Simulation summary

ωB97M-V with measured sublimation enthalpies gives the reaction 1/2 [Cu(iPr-amd)]2(g) + 1/2 H2O2(g) → Cu(s) + CH3CH(CH3)NC(CH3)NC(CH3)CH3(g) + H2O(g) (iPr-amd: N,N'-diisopropylacetamidinate) (remark: this method missed its lab check) a heat of reaction at 298 K (ΔH) of -1.30 eV.
CCSD(T) with measured sublimation enthalpies predicts that the reaction WO2Cl2(g) + 3/11 chd(g) → W(s) + 3/11 CO2(g) + 15/11 CO(g) + 2 HCl(g) + 1/11 H2O(g) (chd: 1,3-cyclohexadiene) has a heat of reaction at 298 K (ΔH) of 2.24 eV.
ωB97M-V with measured sublimation enthalpies predicts that the reaction Ru(acac)2(CO)2(g) + 25/3 O3(g) → Ru(s) + 12 CO2(g) + 7 H2O(g) (acac: acetylacetonate) (remark: this method missed its lab check) has a heat of reaction at 298 K (ΔH) of -69.84 eV.
ωB97M(2) with measured sublimation enthalpies gives the net deposition reaction MoBr4 (g) + 3⁄2 H2 (g) -> Mo (s) + 1⁄2 Br2 (g) + 3 HBr (g) (remark: the same calculation in ωB97M-V missed its lab check) a heat of reaction at 298 K (ΔH) of 0.70 eV.
CCSD(T) with measured sublimation enthalpies and rev-vdW-DF2's formation energy of the solid predicts that the reaction 2 Ni(CH2CHCH2)Cp(g) + 7 Al(C2H5)3(g) → Ni2Al3(s) + 2 Al(CH2CHCH2)(C2H5)2(g) + 2 AlCp(g) + 17 C2H4(g) + 17/2 H2(g) has a heat of reaction at 298 K (ΔH) of 11.14 eV.
ωB97M-V with measured sublimation enthalpies predicts that the net reaction Ir(CH2CHCH2)3 (gas) + 3 HCHO (gas) ⟶ Ir (solid) + 3 CH2CCH2 (gas) + 3 CO (gas) + 9/2 H2 (gas) (remark: this method missed its lab check) has a heat of reaction at 298 K (ΔH) of 3.29 eV.
CCSD(T) with measured sublimation enthalpies and rev-vdW-DF2's formation energy of the solid gives the reaction Ni(acac)2(g) + 1/3 Si3H8(g) → NiSi(s) + 2 Hacac(g) + 1/3 H2(g) (Hacac: acetylacetone (enol), acac: acetylacetonate) a heat of reaction at 298 K (ΔH) of -1.52 eV.
CCSD(T) with measured sublimation enthalpies and rev-vdW-DF2's formation energy of the solid predicts that the reaction Ni(dmap)2(g) + 3 Al(CH3)3(g) → NiAl(s) + 2 Al(dmap)(CH3)2(g) + 5 CH3(g) (dmap: 1-dimethylamino-2-propoxide) has a heat of reaction at 298 K (ΔH) of 3.33 eV.
ωB97M(2) with measured sublimation enthalpies gives the reaction NiCp(NO)(g) + 11/2 O2(g) → Ni(s) + 5 CO2(g) + 3/2 H2(g) + NO(g) + H2O(g) (remark: the same calculation in ωB97M-V missed its lab check) a heat of reaction at 298 K (ΔH) of -22.63 eV.
ωB97M-V with measured sublimation enthalpies gives the reaction Pt(acac)2(g) + 4 chd(g) → Pt(s) + 2 Hacac(g) + 4 C6H6(g) + 3 H2(g) (Hacac: acetylacetone (enol), acac: acetylacetonate, chd: 1,3-cyclohexadiene) (remark: this method missed its lab check) a heat of reaction at 298 K (ΔH) of -2.98 eV.
ωB97M-V with measured sublimation enthalpies and rev-vdW-DF2's formation energy of the solid gives the reaction Ti(C6H6)2(g) + 2 SiCl4(g) + 7 H2(g) → TiSi2(s) + C6H6(g) + 3 C2H4(g) + 8 HCl(g) (remark: this method missed its lab check) a heat of reaction at 298 K (ΔH) of 4.33 eV.
CCSD(T) with measured sublimation enthalpies and rev-vdW-DF2's formation energy of the solid predicts that the reaction NiCp(NO)(g) + Si2H6(g) → NiSi2(s) + CpH(g) + 5/2 H2(g) + NO(g) has a heat of reaction at 298 K (ΔH) of -0.95 eV.